{"compound": "trigonal ReS₆Se₂W₃", "space_group": "P3m1", "method": "PBE+D3(BJ)", "atomic volume [A^3/atom]": 17.8}
{"compound": "trigonal Fe₂MnNi₉", "space_group": "P3̄m1", "method": "PBEsol", "atomic volume [A^3/atom]": 10.7}
{"compound": "MgO", "space_group": "Fm-3m", "system": "+2.4% biaxial strain in the (111) plane, other dimensions held", "method": "PET-OMAD-S (machine-learned potential)", "E(ε) − E(0) [meV atom⁻¹]": 13.19, "mean biaxial stress (tension positive) [GPa]": 8.760}
{"compound": "L10 NiCu", "space_group": "P4/mmm", "system": "-2.4% biaxial strain in the (001) plane", "method": "LDA", "computed VBM–CBM gap [eV]": 0.00}
{"compound": "trigonal HfSe₄Ta", "space_group": "P3̄m1", "system": "+3.6% shear deformation between [112̄0] and [0001]", "method": "rev-vdW-DF2", "avg. NN distance rNN [Å]": 2.635, "shortest Ta–neighbor distance in the first coordination shell [Å]": 2.624, "largest Ta–ligand distance in the first coordination shell [Å]": 2.630}
{"compound": "tetragonal ordered Sn₀.₅Ge₀.₅O", "space_group": "P4/nmm", "system": "(001) plane strained biaxially by +3%", "method": "HSE06@PBE", "computed VBM–CBM gap [eV]": 1.66}
{"compound": "O₂V", "system": "nanosheet", "method": "PW91", "remark": "doubtful", "near-Fermi-level density of states (DOS, window half-width ≈ 0.2 eV) [states/eV per atom]": 0.552, "maximum local spin moment [μB]": 1.075}
{"compound": "33R-CSi", "system": "+1.6% axial strain in the [0001] direction", "method": "PBEsol", "mean ε_trans [%]": -0.142}
{"compound": "O₂SnZn", "system": "nanosheet", "method": "LDA", "valence band maximum below the vacuum level [eV]": 5.44}
{"compound": "Mg3PAs", "space_group": "Pmm2", "system": "+3% biaxial strain in the (010) plane, other dimensions held", "method": "LDA", "E(ε) − E(0) [meV atom⁻¹]": 14.93, "mean biaxial stress (tension positive) [GPa]": 3.308}
{"compound": "rhombohedral ordered CdSe₀.₅Te₀.₅", "space_group": "R3m", "system": "(0001) plane strained biaxially by +3%", "method": "HSE06", "computed VBM–CBM gap [eV]": 1.00}
{"compound": "tetragonal ordered InP₀.₅As₀.₅", "space_group": "P4̄m2", "method": "r2SCAN", "hole effective mass (harmonic mean over directions) [m₀]": 0.095}